crystal	system	theory	remark	net number of Pt atoms deposited per unit area per cycle at 400 °C [atoms/nm²]	net number of Si atoms deposited per unit area per cycle at 400 °C [atoms/nm²]
thermal ALD of PtSi on Si-terminated PtSi(011) (axes b < a < c) from Pt(CH3)3Cp, then SiCl4, then H2	doses: 10 Pa for 2 s then 100 Pa for 10 s then 100 Pa for 10 s, with 5 s purges	a mean-field microkinetic model on rev-vdW-DF2 (worse than guessing on published processes)	this model missed its lab check; the model has no sink for the precursor's carbon, so any that stays limits growth; saturation is unsure, as dense layers rebuild the surface; self-limited growth, off the film's composition	1.2	0.068